the gas-phase dissociative ionization e⁻ + RuCpH(CO) → RuCp(CO) + H⁺ + 2 e⁻ was studied in PBE0-D3(BJ)//ωB97X-D3(BJ) (remark: not checked against measurements), where its thermodynamic energy threshold E_thr at 0 K equals 16.52 eV.
the gas-phase reaction [Sc(vinyl)3]2 → 2 Sc(vinyl)3 was studied in a collision-limit estimate on CCSD(T)//PBE0-D3(BJ) (remark: not checked against measurements), where its log10 k_∞ (s⁻¹), upper bound, 200 °C equals 0.6, its log10 k_∞ (s⁻¹), upper bound, 300 °C equals 4.0 and its log10 k_∞ (s⁻¹), upper bound, 400 °C equals 6.3.
Within r2SCAN+rVV10, Ti_ad on free-standing puckered single-layer SnS (remark: the same atoms are lower as another defect; one charge is never the lowest in HSE06 (negative U); such values missed their lab check) is found to have a (0/+) level relative to the valence band maximum of 1.16 eV, a (0/+) level's depth below the conduction band minimum of 0.71 eV and a charge-state transition energy E(+1/0) on the absolute vacuum scale of -3.80 eV.
Within r2SCAN+rVV10, a parallel bilayer of MoSe2 with its upper layer shifted 1/6 of the cell's long diagonal from AbA AbA stacking (at -4% biaxial strain, sites lettered from the bottom, anions in capitals, AbA BcB is at 1/3) (remark: not checked against measurements) is found to have a stacking energy relative to AbA BcB of 37.52 meV per unit cell, a perpendicular distance between facing atomic planes of neighbouring layers of 3.635 angstrom and a ΔV (top vacuum − bottom vacuum) of -5.8 mV.
the aqueous reaction HCl + In(OH)2(OGa(OH)2(H2O))(H2O) → Ga(OH)3(H2O) + InCl(OH)2(H2O) (undissociated molecules at 1 mol/L in pure water, no explicit solvent) was studied in LC-ωPBE-D3(BJ)/SMD//B3LYP-D4 (remark: checked against only a few measurements), where its free-energy change ΔG from reactants to products at 25 °C equals -53.2 kJ/mol.
Within r2SCAN+rVV10, a surface Hf atom (bonded to 6 O and H, and to C of the adsorbate; 1.5 Å below the adsorbate-free surface's top heavy atom; one of 2 alike) beside intact adsorbed AlMe3 on (-111)-oriented monoclinic HfO2 after surface hydroxylation (2.3 × 10¹⁴ terminal and 2.3 × 10¹⁴ bridging OH groups/cm²) (coverage 0.76 per nm²) is found to have a shortest Hf-O bond distance of 2.04 angstrom, a longest Hf–O bond length of 2.21 angstrom, a d(Hf–H) of 2.27 angstrom and a bond length between surface Hf and adsorbate C of 2.42 angstrom.
Within r2SCAN-D4/SMD//B3LYP-D4, scission of the Si–N bond in a corner SiH-NH moiety of the Si4(NH)6 cage, a molecular model of silicon nitride with H substituents at the remaining corners, by aqueous F⁻ (3 further explicit waters, etchant at 1 mol/L, associative path) (remark: this method missed its lab check; the change with temperature is unreliable; ωB97M-V's Si-N barriers are far below those from measured etch rates) is found to have a log₁₀(k_TST/s⁻¹) per bond (80 °C, [etchant] = 1 M) of 3.9.
Within transition-state theory with Eckart tunneling on PBE0-D3(BJ)//ωB97X-D3(BJ), the gas-phase ligand exchange PtF6 + AlCl3 → PtClF5 + AlCl2F (remark: not checked against measurements; in ωB97M-V at 300 °C it's limited by collisions, so only an upper bound; overstated, as the saddle lies below the reactants; the pair may be trapped as a complex; strong spin-orbit coupling is left out) is found to have a log10 of the bimolecular rate constant in cm³/(molecule·s) at 100 °C (high-pressure limit) of -9.6, a log10 of the bimolecular rate constant in cm³/(molecule·s) at 200 °C (high-pressure limit) of -9.6, a log10 of the bimolecular rate constant in cm³/(molecule·s) at 300 °C (high-pressure limit) of -9.5 and a log10 of the bimolecular rate constant in cm³/(molecule·s) at 400 °C (high-pressure limit) of -9.5.
The reaction GeH4 → GeH3* + H* (with the H going to the surface's N, opening one of the surface's Si-N bonds) on a-Si3N4 slab terminated by NH2 (4.3 nm⁻²) and NH (4.3 nm⁻²) (1.16 nm² cell, gas at 10 Pa) was studied in transition-state theory on HSE06-D3(BJ)//r2SCAN+rVV10 (remark: r2SCAN+rVV10 missed its lab check on sticking probabilities; its edge-sharing tetrahedra may be unusually reactive; one patch of a glass that a learned potential made; the product can fall back, so it assumes a further step that takes 1 s; the slab has a lower form), where its base-10 logarithm of the per-site net rate in s⁻¹ at 150 °C, assuming no competing reactions equals -11.2, its base-10 logarithm of the per-site net rate in s⁻¹ at 250 °C, assuming no competing reactions equals -11.2, its base-10 logarithm of the per-site net rate in s⁻¹ at 350 °C, assuming no competing reactions equals -11.1 and its base-10 logarithm of the per-site net rate in s⁻¹ at 450 °C, assuming no competing reactions equals -11.0.
Within r2SCAN+rVV10, In-substituted Al0.67Sc0.33N in the rocksalt structure (In cation-site fraction 4.17%) (stress-free, one quasi-random Al30Sc16In2N48 cell) is found to have an average QTAIM atomic charge of Al of 2.52 e, an average QTAIM atomic charge of Sc of 1.90 e, an average QTAIM atomic charge of In of 1.69 e and an average QTAIM atomic charge of N of -2.28 e.
Within r2SCAN with HSE06 band edges, interstitial chromium (Cr_i) in macedonite (lead titanate) (remark: a lower state may be missing) is found to have a ZPL (e⁻ capture at q = +3) of 2.14 eV, a relaxation energy for electron capture in charge state +3 of 0.41 eV, a mean energy of the phonons coupled to electron capture by a center of charge +3 of 56 meV, a lower limit on the Huang–Rhys factor for electron capture by a center of charge +3 of 7.3, a classical activation energy for non-radiative electron capture by a centre of charge +3 of 1.84 eV and an emission FWHM at 300 K for electron capture in charge state +3 of 0.40 eV.
Within ωB97X-D3(BJ), the TS of the protolysis TiF4(g) + (CH3)3CNH2(g) → Ti((CH3)3CNH)F3(g) + HF(g) (singlet path) is found to have an unsigned imaginary frequency ν_i of 107 cm^-1 and a Hirshfeld partial charge summed over the first reactant's atoms of -0.19 e.
Within ωB97X-D3(BJ), gaseous TeBr3 (name: tellurium tribromide) is found to have a net Hirshfeld charge on the Te atom of 0.42 e, a min. signed Hirshfeld charge on one Br atom of -0.19 e, a highest net charge on an individual bromine atom from Hirshfeld population analysis of -0.04 e, an unpaired spin population on tellurium from Hirshfeld analysis of 0.53, a lowest Hirshfeld spin population on a single Br atom of 0.04 and a maximum Hirshfeld spin population ρ_s(Br) of 0.21.
The reaction NH3(g) → NH2* + H* (dissociative adsorption; NH2 goes to the Si atom and H to the C atom) at an atom of a step's edge and a top atom bonded to it (bare C and bare Si) on otherwise hydrogen-covered (0001) face of 4H-SiC with bilayer steps (2.62 nm² cell) was studied in transition-state theory on rev-vdW-DF2//r2SCAN+rVV10 (remark: r2SCAN+rVV10 missed its lab check on barriers), where its log10 of the rate constant in s⁻¹ from the adsorbed state at 1100 °C equals 10.8, its log10 of the rate constant in s⁻¹ from the adsorbed state at 1350 °C equals 11.1 and its log10 of the rate constant in s⁻¹ from the adsorbed state at 1600 °C equals 11.4.
Within LAK on r2SCAN geometries, an O atom (bonded to 1 In and 2 Ga at 1.78 to 2.05 Å) in amorphous In-Ga oxide (In:Ga = 1:1) (defect-free, quenched sample 1) (remark: such values missed their lab check; a learned potential made the glass) is found to have a C_Q (e²qQ/h) of ¹⁷O of -4.11 MHz.
α-PbO2-type TiO2 with 2 Y for Ti and 1 O vacancy in 8 formula units (lowest arrangement found, stress-free, space group P1) was studied in r2SCAN+rVV10 (remark: not checked against measurements; the α-PbO2-type cell is probably only metastable; the α-PbO2-type cell is partly reconstructed; the α-PbO2-type cell's phonons weren't tested), where its mean bond distance around Ti equals 1.918 angstrom, its Ti effective coordination number equals 5.1, its mean bond distance around Y equals 2.302 angstrom and its Y effective coordination number equals 6.8.
Within RPBE//rev-vdW-DF2, triniobium octachloride (Nb3Cl8) (space group P-3m1) (remark: not checked against measurements; open d shells are described poorly without a U) is found to have a Δ_fH at T = 298 K, harmonic, referenced to Nb(s) + Cl2(g) at p(Cl2) = 1 bar of -1.188 eV atom⁻¹.
CH2CCHC(CH2)O* + O* → CH2C(O)CHCCH* + OH* on Mo(110) was studied in r2SCAN+rVV10//rev-vdW-DF2 (remark: not checked against measurements), where its ΔE of reaction with adsorbates at infinite separation equals 0.30 eV.
Within HSE06, B on C's site next to a vacancy of C in C (space group Fd-3m) (charge -1, spin 1, about C3v symmetry, nucleus: B with 3 C at 1.57 Å, part of the defect, 2.58 Å from the atom with the most spin) (remark: in a test radical the isotropic part was over 25% off the all-electron value) is found to have an isotropic ¹¹B hyperfine coupling constant of -11.9 MHz and an A_dip(¹¹B) (A∥ = A_iso + 2A_dip) of -1.98 MHz.
Within HSE06 on r2SCAN+rVV10 geometries, polar orthorhombic (Pca21) HfO2 with Al on 6.25% of the cation sites and compensating vacancies on 1.56% of the O sites ((001) film at -1% biaxial strain, one quasi-random Hf30Al2O63 cell, uniform polarization reversal through the tetragonal structure) (remark: not checked against measurements; the tetragonal structure is distorted) is found to have an energy barrier for polarization reversal of 63.6 meV per formula unit.
Within PBEsol, niobium nitride (NbN) (space group Fm-3m) (in tension along [110], other stresses relaxed) (remark: in r2SCAN the structure is unstable, or nearly so, even before it's strained) is found to have a true tensile stress at 7.5% strain of 14.4 GPa, a true tensile stress at 7.8% strain of 14.0 GPa, a true tensile stress at 8.1% strain of 13.5 GPa, a true tensile stress at 8.8% strain of 12.5 GPa and a true tensile stress at 10% strain of 12.4 GPa.
Within ωB97M-V//ωB97X-D3(BJ), the reaction TeF5(g) + e⁻ → TeF4⁺(g) + F(g) + 2e⁻ (remark: not checked against measurements) is found to have a thermodynamic energy threshold E_thr at 0 K of 13.86 eV.
Within PBE0-D3(BJ)/SMD//B3LYP-D4, the reaction of the HF2⁻ anion with Ga(OH)2(H2O)–OGa(OH)2(H2O) (model compound for Ga2O3) that cleaves the Ga–O linkage in water (3 further explicit waters, etchant at 1 mol/L, a path on which the metal first binds the new group) (remark: this method missed its lab check; includes the metal's uptake of water; the metal may hold too few waters; forms with a further bridge, which can be much lower, were left out) is found to have a relative Gibbs energy of the pre-reactive complex (25 °C, separated reactants as zero) of 1.1 kJ/mol, a Gibbs free energy of the first intermediate (bond intact, new non-water ligand on the metal) relative to the separated reactants at 25 °C of -14.5 kJ/mol, a relative free energy of the bond-intact second intermediate bearing a new non-aqua ligand on the metal (25 °C, sum of isolated reactants set to zero) of -29.6 kJ/mol and a ΔG_PC relative to isolated reactants (T = 25 °C) of -19.4 kJ/mol.
A Zn atom (bonded to 4 O; 2.89 Å from the defect) at an O vacancy holding one H (charge -1; as H on metal; the missing O was bonded to 1 In, 1 Ga and 2 Zn; nearest metals In at 1.4 Å, In at 2.1 Å, In at 2.1 Å, Zn at 3.0 Å and Ga at 3.4 Å) in a-InGaZnO (In:Ga:Zn = 4:2:3) was studied in r²SCAN (remark: such values missed their lab check; a learned potential made the glass; metals trap two of the electrons, and in HSE06 such forms are almost never as stable as charge +1), where its QCC C_Q for Zn-67 equals 36.9 MHz and its asymmetry parameter η of the electric field gradient tensor equals 0.35.
B on Ga's site next to interstitial N in wurtzite GaN (space group P63mc) (charge +2, spin 1/2, about Cs symmetry, nucleus: N with 2 N at 1.39 Å and 1 B at 1.45 Å, part of the defect and with the most spin) was studied in r2SCAN on HSE06 geometries (remark: in a test radical the isotropic part was over 25% off the all-electron value), where its isotropic ¹⁴N hfcc equals 48.7 MHz and its nitrogen-14 anisotropic hyperfine parameter (A∥ − a)/2 equals 32.8 MHz.
Within PBE0-D3(BJ)//ωB97X-D3(BJ), gaseous SOBr2 (name: thionyl bromide) (remark: not checked against measurements) is found to have a first vertical ionization energy of 10.42 eV, an adiabatic ionisation potential (AIP) of 10.12 eV, a vertical electron affinity (VEA) of 1.19 eV, an adiabatic electron affinity of 2.73 eV and a vertical detachment energy (VDE) of the anion of 4.41 eV.
Within harmonic transition-state theory on optB88-vdW//rev-vdW-DF2, the cleavage reaction C2H2(a) → 2 CH(a) on the CO-covered Rh(111) facet (6.0 CO per square nanometre) (1.01 nm² cell) (remark: the same calculation in rev-vdW-DF2 missed its lab check on clean surfaces' barriers) is found to have a log10 of the rate constant of the forward reaction in s⁻¹ at 200 °C of 5.4, a log10 of the rate constant of the forward reaction in s⁻¹ at 300 °C of 6.7, a log10 of the rate constant of the forward reaction in s⁻¹ at 400 °C of 7.6 and a log10 of the backward rate constant in site⁻¹ s⁻¹ at 300 °C and unit coverages of 3.5.
Within r2SCAN-D4/SMD//B3LYP-D4, aqueous-phase Si–N bond cleavage by H2O, aided by F⁻, in the SiN_x model cluster Si(NHSiH3)3-NH2 (3 further explicit waters, etchant at 1 mol/L, associative path) (remark: this method missed its lab check; in ωB97M-V/SMD it lies below a neighboring minimum, so is no barrier from that side) is found to have a ΔG of TS2 vs. separated reactants (Si–N cleavage, 25 °C) of 4.8 kJ/mol.
Tetrakis(dimethylamido)zirconium adsorbed on a full inhibitor layer of bis(dimethylamino)dimethylsilane (bound by SiMe2(NMe2)2 → SiC4H12N* + C2H6N*; 1.1 per nm²) on TiN(100) (clean surface) (1.78 nm² cell) was studied in r2SCAN+rVV10, where its shortest distance from the molecule's Zr to an inhibitor's H equals 2.95 angstrom, its precursor Zr height above the top non-hydrogen atom of the undisturbed layer equals 3.0 angstrom and its Bader net charge of the adsorbate equals 0.00 e.
Within optB88-vdW//r2SCAN+rVV10, the reaction Ru(EtCp)2 → Ru(EtCp)* + EtCp* (Ru(EtCp)2 = bis(ethylcyclopentadienyl)ruthenium) at a full inhibitor layer of butanal (bound by butanal → C4H7O* + ½ H2; 6.1 per nm²), less one molecule per cell, on clean Co(0001) (1.47 nm² cell) (remark: not checked against measurements; from a constrained structure, not a true saddle; the inhibitors move aside, over an unknown barrier; the reference layer relaxed to a lower form) is found to have an energy of the transition state with respect to the separated reactants of 6.65 eV, an activation barrier from the adsorbed state of 7.36 eV and a transition-state destabilization by the inhibitor (positive if raised), inhibited minus uninhibited surface at their respective best sites of 7.10 eV.
Dissolved Sn in titanium disilicide (TiSi2) (space group Fddd) (rich limits set by the pure elements or spontaneous vacancies, ignoring other compounds) was studied in PBEsol on r2SCAN geometries (remark: the same calculation in r2SCAN missed its lab check), where its equilibrium activation energy for diffusion by the Si vacancy mechanism, relative to its most stable site (Ti-rich limit) equals 2.46 eV and its activation energy for Si-vacancy-mediated diffusion at equilibrium under Si-rich conditions, referenced to the most stable site equals 3.47 eV.
The antiphase boundary on (110) in zinc telluride (ZnTe) (space group F-43m) (after sliding sideways from the ideal structure, with 2×10²⁰ free electrons per cm³) was studied in HSE06 on r2SCAN geometries (remark: not checked against measurements; the cell has little or no gap), where its fault energy per unit area equals 1173 mJ/m².